{"formula": "InGeGaTe3", "sg": "I4mm", "case": "+2% biaxial strain in the (100) plane, other dimensions held", "xc": "GGA-PBEsol", "energy relative to the unstrained cell [meV/atom]": 5.624, "mean in-plane stress, positive in tension [GPa]": 1.647}
{"formula": "SiSTe", "sg": "R-3m", "case": "+0.75% equibiaxial strain in (0001)", "xc": "optB86b-vdW", "volume [Å³/atom]": 22.7}
{"formula": "Ba3SrBi2O", "sg": "Immm", "xc": "r²SCAN", "volume [Å³/atom]": 36.0}
{"formula": "Cs2Mg2SnTe4", "sg": "C2/m", "xc": "r2SCAN+SOC", "volume [Å³/atom]": 38.7}
{"formula": "In5AsSb4", "sg": "R3m", "case": "at the lattice parameters of Ga5AsSb4", "xc": "GGA-PBEsol", "density of states within about 0.2 eV of the Fermi level [states/eV per atom]": 0.032}
{"formula": "SrTiO3 (strontium titanium oxide)", "sg": "Imma", "experiment": "SrTiO3 (Pm-3m): electronic permittivity 6.1 (refractive index squared), refractive index 2.409 (single crystal, at 589 nm)", "xc": "r2SCAN+D3(BJ)", "mean electronic relative permittivity": 5.635, "long-wavelength refractive index (mean over directions)": 2.374}
{"formula": "Zn2SiGeSe6", "sg": "R3", "xc": "HSE06+D3(BJ)", "theoretical smallest direct gap [eV]": 1.138}
{"formula": "CaMo2O4", "sg": "I41/amd", "xc": "SOGGA11", "net magnetic moment [μB/atom]": 0.00}
{"formula": "CaVZnF6", "sg": "P312", "case": "+3.6% equibiaxial strain in (0001)", "xc": "CAM-B3LYP", "lowest optical phonon at the zone centre (negative if imaginary) [cm⁻¹]": 120.9}
{"formula": "Na2BiH", "sg": "I4mm", "xc": "GGA-PBEsol", "hole mass (harmonic mean over directions) [m_e]": 0.129}
{"formula": "Y2CS", "sg": "R-3m", "xc": "r²SCAN", "volume [Å³/atom]": 19.0}
{"formula": "MgZn4SSe4", "sg": "I-4m2", "case": "on the lattice of CdZn4SSe4", "xc": "r²SCAN", "theoretical band gap [eV]": 2.13}
{"formula": "AlCuN", "sg": "P4/nmm", "case": "at 12 GPa", "xc": "GGA-PBEsol", "remark": "without LO-TO splitting", "highest zone-center phonon frequency [cm-1]": 683}
{"formula": "KAgO2", "sg": "C2/c", "xc": "HSE06", "theoretical band gap [eV]": 2.87}
{"formula": "BaRh2Sn2", "sg": "I4/mmm", "xc": "SevenNet-l3i5 (machine-learned potential)", "volume [Å³/atom]": 24.9}
{"formula": "MgZnHg2S4", "sg": "I-42m", "xc": "r²SCAN", "mean electron effective mass [m_e]": 0.15}